We ran r2SCAN on one extra Bi atom in organosilicate glass (SiCOH) with a 1:1 methyl:Si ratio (charge state +2, averaged over the lowest-energy site in each cell) (remark: this method missed its lab check; the glass is a bond-switching model) and found that its separation of the bismuth atom from its closest neighbor is 2.39 Å.